[r²SCAN] Ba(IO3)2 in C2/c, monoclinic: isochoric specific heat at 298 K = 0.364 J/(g K)
[r²SCAN] BaCa2Y6O12 in P-6, hexagonal: isochoric specific heat at 298 K = 0.462 J/(g K)
[r2SCAN+U] TiNbO4 in C2/m, monoclinic: isochoric specific heat at 298 K = 0.552 J/(g K)
[r²SCAN] moganite-type AlPO4: isochoric specific heat at 298 K = 0.736 J/(g K)
[r²SCAN] post-perovskite MgSiO3: isochoric specific heat at 298 K = 0.795 J/(g K)
[r²SCAN] AgAlCr4S8 in F-43m, cubic: isochoric specific heat at 298 K = 0.508 J/(g K)
[r2SCAN+rVV10] ZnGaAlTeSe3 in P1, triclinic: isochoric specific heat at 298 K = 0.309 J/(g K)
[r²SCAN] HfNF in P2_1/c, monoclinic: isochoric specific heat at 298 K = 0.276 J/(g K)
[r2SCAN+rVV10] CsPt2Se3 in R-3m, rhombohedral: isochoric specific heat at 298 K = 0.188 J/(g K)
[r2SCAN+U] CuFe2(AsO4)2(OH)2 in P-1, triclinic: isochoric specific heat at 298 K = 0.589 J/(g K)
[r²SCAN] MoTe2O7 in P2_1/c, monoclinic: isochoric specific heat at 298 K = 0.405 J/(g K)
[r2SCAN+rVV10] ZnMnAl4Se8 in P-4, tetragonal: isochoric specific heat at 298 K = 0.369 J/(g K)
[r²SCAN] BaGe(BO3)2 in R-3, rhombohedral: isochoric specific heat at 298 K = 0.478 J/(g K)
[r²SCAN] ordered Ga0.5Al0.5N in I-42d, tetragonal: isochoric specific heat at 298 K = 0.518 J/(g K)
[r2SCAN+rVV10] Sr2CaP4 in Fdd2: isochoric specific heat at 298 K = 0.472 J/(g K)
[r²SCAN] Ca2SnO2S2 in C2/m, monoclinic: isochoric specific heat at 298 K = 0.508 J/(g K)